First-principles data

According to hybrid DFT (HSE06), an O vacancy holding one H in amorphous In-Ga-Zn oxide (In:Ga:Zn = 1:3:6) (mean over 8 sites with 1 Ga + 3 Zn around the site, Fermi level at the conduction band minimum, against ½O2 and ½H2) (remark: a learned potential made the glass; not checked against measurements; some of its traps are shallow in r2SCAN, and may ionise in a larger cell) has a formation energy (charge -1) of 4.43 eV.
According to DFT (r2SCAN), nitrogen substituting for oxygen in amorphous indium gallium zinc oxide (In:Ga:Zn = 2:1:3) (O site originally coordinated by three In (2.10, 2.10, 2.26 Å) and one Zn (2.17 Å), EF at the CBM, relative to ½N₂ and ½O₂) (remark: a learned potential made the glass; not checked against measurements, and a related check on crystals missed; a single hole may be bound too weakly; one site in one model) has a formation energy (charge 0) of 4.75 eV.
According to optB88-vdW//rev-vdW-DF2, CHCHCHCHCCH adsorbed on N/Ti-terminated TiN(100) (remark: the same calculation in rev-vdW-DF2 missed its lab check) has a formation energy (against CH4(g) and H2(g)) of 8.35 eV.
At the HSE06 (relaxed in HSE06) level, amorphous indium zinc oxide (In:Zn = 1:2 in atomic ratio) with interstitial fluorine (site occupied as fluoride at defect charge -1, Zn cations 1.88, 2.26 and 2.30 Å from F, electron chemical potential at the CBM, ½F₂ reference state) (remark: a learned potential made the glass; not checked against measurements; one site in one model) shows a formation energy (charge -1) of -2.57 eV.
At the rev-vdW-DF2 level, CH₂CC/Ru(101̄1) (remark: this method missed its lab check) shows a formation energy (against CH4(g) and H2(g)) of 2.42 eV.
According to optB88-vdW//rev-vdW-DF2, CHNH/Ir(111) (remark: the same calculation in rev-vdW-DF2 missed its lab check) has a formation energy (against CH4(g), NH3(g) and H2(g)) of 0.82 eV.
According to r2SCAN+rVV10//rev-vdW-DF2, atomic N coadsorbed with 5.3 preadsorbed CN per nm² on Mo(110) (in-plane cell area 1.12 nm²) (remark: the same calculation in rev-vdW-DF2 missed its lab check on clean surfaces; the layer rearranges into a higher form than its reference, and a lower one may exist) has a formation energy (against NH3(g) and H2(g)) of -0.48 eV and a change in adsorption energy from the clean surface (positive if weaker) of 0.48 eV.
At the DFT (r2SCAN) level, a substitutional chlorine impurity (Cl_O) in amorphous InGaZnO₄ prepared by melt quenching at 270 K/ps (mean over sites, EF = E_CBM, vs. ½Cl₂ and ½O₂) (remark: a learned potential made the glass; not checked against measurements) shows a formation energy (charge +1) of 1.78 eV.
According to DFT (r2SCAN), F_i defect in amorphous In-Ga-Zn oxide, cation ratio In:Ga:Zn = 2:2:1 (fluoride site in the -1 state, cation–F distances 2.19 Å (In), 2.21 Å (Ga), 2.21 Å (In), EF at the CB edge, vs. ½F₂) (remark: a learned potential made the glass; not checked against measurements; one site in one model) has a formation energy (charge -1) of -3.06 eV.
At the DD-PBE0 level, N on O's site in amorphous In-Zn oxide (In:Zn = 1:1) (mean over sites, Fermi level at the conduction band minimum, against ½N2 and ½O2) (remark: a learned potential made the glass; not checked against measurements, and a related check on crystals missed) shows a formation energy (charge +1) of 5.45 eV and a formation energy (charge -1) of 3.95 eV.
According to hybrid DFT (HSE06), a Ge vacancy near the pseudomorphic Si₀.₇₅Ge₀.₂₅/Si(001) interface (2.1 Å into the Si0.75Ge0.25 from interface 1, at a site bonded to 4 Si, Fermi level at the VBM of Si0.75Ge0.25, against Ge) (remark: one site in one model; a nearby site is lower; a lower state of another sort isn't counted; not checked against measurements) has a formation energy (charge +2) of 4.42 eV, a formation energy (charge +1) of 4.23 eV, a formation energy (charge 0) of 4.08 eV and a formation energy (charge -1) of 4.57 eV.
According to DD-PBE0, the N-for-O substitution in amorphous In-Ga oxide with 1 In to every 1 Ga (at an O site with original Ga–O bond lengths of 1.85, 1.88 and 2.04 Å, EF at the CBM, referenced to ½N₂ and ½O₂) (remark: a learned potential made the glass; not checked against measurements, and a related check on crystals missed; one site in one model) has a formation energy (charge +1) of 5.18 eV and a formation energy (charge -1) of 3.48 eV.
According to rev-vdW-DF2, CHCHCHCHCH on (010)-oriented NiSi with a mixed Ni/Si terminating layer (crystal axes chosen so that b < a < c) (remark: this method missed its lab check; the surface itself rearranges) has a formation energy (against CH4(g) and H2(g)) of 4.58 eV.
According to rev-vdW-DF2, CH₃NC(CH₃)NCH/CoAl(110) with mixed Al/Co termination (remark: this method missed its lab check) has a formation energy (against CH4(g), NH3(g) and H2(g)) of 3.47 eV.
At the optB88-vdW//rev-vdW-DF2 level, CH₃NCH on Si-terminated C54-TiSi₂(111) (remark: the same calculation in rev-vdW-DF2 missed its lab check) shows a formation energy (against CH4(g), NH3(g) and H2(g)) of 1.73 eV.
According to hybrid DFT (HSE06), chlorine substituting for oxygen in amorphous indium gallium zinc oxide (In:Ga:Zn = 3:2:1) (O site originally coordinated by Zn (2.01 Å) and two In (2.04, 2.10 Å), EF at the CBM, referenced to ½Cl₂ and ½O₂) (remark: a learned potential made the glass; not checked against measurements; one site in one model) has a formation energy (charge +1) of 0.99 eV.